First-principles data

Mn2CuTlCl8 (P-3, No. 147) / r2SCAN+U+rVV10 / CBM effective mass: 1.50 m0
AgCu4Pd7 (C2/m, No. 12) / r2SCAN meta-GGA / Fermi-level DOS projected onto Pd 4d orbitals (per eV per Pd atom): 0.92 / Fermi-level DOS projected onto Cu 3d orbitals (per eV per Cu atom): 0.23 / Fermi-level DOS projected onto Ag 4d orbitals (per eV per Ag atom): 0.086
CoFe8 (I4/mmm, No. 139) / r2SCAN meta-GGA / spectral width of the hyperbolic regime: 0.00 eV / average imaginary part of the interband relative permittivity (800–2500 nm): 19
RuMgBa2O6 (Fm-3m, No. 225) / r2SCAN meta-GGA / on-site magnetic moment m_Ru: 1.06 μB / on-site magnetic moment m_O: 0.08 μB
CuYC (C2/m, No. 12) / r2SCAN meta-GGA / elastic tensor component C46: 20.9 GPa
K2ThB2O6 (R-3m, No. 166) / HSE06 hybrid DFT / calculated VBM–CBM gap: 5.6 eV
InPt4Ca2Sb3 (P-4m2, No. 115) / r2SCAN meta-GGA / calculated density: 9.98 g/cc
NpAg2Na2Te4 (C2/m, No. 12) / r2SCAN+rVV10 / separation of the two highest valence bands in the VBM spin channel: 0.39 eV
Rb5OIBr2 (Immm) / HSE06 hybrid DFT / calculated smallest direct gap: 2.06 eV / calculated fundamental gap including spin–orbit effects: 2.06 eV / calculated E_g^dir (with SOC): 2.06 eV
ZnPt4SrSb (R-3, No. 148) / r2SCAN meta-GGA / formation energy: -0.7 eV/atom
Ba3Pt2ScO9 (P-3m1) / r2SCAN meta-GGA / net magnetization: 0.058 T / spin polarisation at the Fermi level: -89 %
zinc indium telluride (P-42m, No. 111) / r2SCAN+rVV10 / electron eff. mass (ab plane): 0.24 m0 / effective electron mass in the c direction: 0.22 m0